Simulation summary

crystal, space group, case, theory, remark, result
Mg2Zn5S6Se, "R3m, No. 160", "copper substitutional on zinc (site 5 of 5), substitution level 1/15", GGA-PBEsol, doubtful, total magnetization of the cell 0.164 μB; largest local magnetic moment (spin contribution) 0.056 μB
TeO3, "R-3c, No. 167", "ruthenium substitutional on tellurium, substitution level 1/8", Hartree-Fock, -, total magnetization of the cell 2 μB; largest local magnetic moment (spin contribution) 2.039 μB
Ca3Fe3Si2SbO14, "P321, No. 150", "neutral antisite antimony on the iron sublattice, 46 atoms/cell", GGA-PBEsol, not the ground state, total magnetization of the cell 23 μB; largest local magnetic moment (spin contribution) 3.646 μB
K2MnH6, "Fm-3m, No. 225", "bismuth substitutional on manganese, substitution level 1/4", rVV10, "doubtful: the run may have ended in a false, metastable or unconverged electronic or spin state", total magnetization of the cell 9.971 μB
ScFe2SnO6, "R3, No. 146", "indium substitutional on tin, substitution level 1/4", HSE03, "doubtful: the cells may be in different spin or electronic states, so their differences needn't come from the stated change", total magnetization of the cell 3 μB
Ti3Ta3V2C4, "P3m1, No. 156", "hafnium substitutional on tantalum (site 2 of 3), substitution level 1/12", optPBE-vdW, doubtful, total magnetization of the cell 11.52 μB
triclinic BiNbO4, -, "zinc substitutional on bismuth (6-fold site), substitution level 1/4", r²SCAN, -, total magnetization of the cell 1 μB; largest local magnetic moment (spin contribution) 0.202 μB
TaP, "I41md, No. 109", "manganese substitutional on tantalum, 10% Mn substitution", optB88-vdW, -, total magnetization of the cell 1.91 μB; largest local magnetic moment (spin contribution) 2.329 μB
TlSe-type In0.5Ga0.5Te, -, "niobium substitutional on gallium, substitution level 1/8", r²SCAN+rVV10, "doubtful: the moment doesn't fit the electron count, so bands are partly filled on this k-mesh", total magnetization of the cell 1.776 μB; largest local magnetic moment (spin contribution) 1.361 μB
SrBi2O6, "P63/mcm, No. 193", "neutral bismuth-site vacancy, 36 atoms/cell", r²SCAN+D3(BJ)-ATM, -, total magnetization of the cell 5 μB; largest local magnetic moment (spin contribution) 0.792 μB
Al3B3As4Sb2, P3m1, "S substituting for As (site 2 of 4), 1 in 12", GGA-PBEsol, doubtful, total magnetization of the cell 0.108 μB; largest local magnetic moment (spin contribution) 0.015 μB
Sr2FeNbO6, "P21/c, No. 14", "neutral strontium-site vacancy, 40 atoms/cell", PBEsol+U, not the ground state; doubtful, total magnetization of the cell 18 μB; largest local magnetic moment (spin contribution) 3.875 μB
GaAl5As2Sb4, "P3m1, No. 156", "zinc substitutional on gallium, substitution level 1/4", HSE, "doubtful: a missing or small moment may come from starting with too little spin, or none", total magnetization of the cell 0.000 μB; largest local magnetic moment (spin contribution) 0.000 μB
n = 2 Ruddlesden–Popper Sr3Ti2O7, -, "gold substitutional on titanium, substitution level 1/8", GGA-PBEsol, doubtful, total magnetization of the cell 0.111 μB; largest local magnetic moment (spin contribution) 0.048 μB
ordered In0.75Ga0.25Se0.75S0.25, -, "zinc substitutional on gallium (next to 1 In, 1 S and 2 Se) in a sheet, substitution level 1/4", GGA-PBEsol, -, total magnetization of the cell 1 μB; largest local magnetic moment (spin contribution) 0.115 μB
Cu2Cr3AsS8, R-3m, "neutral As-on-Cr antisite, 28-atom cell", HSE, -, total magnetization of the cell 12.79 μB; largest local magnetic moment (spin contribution) 2.820 μB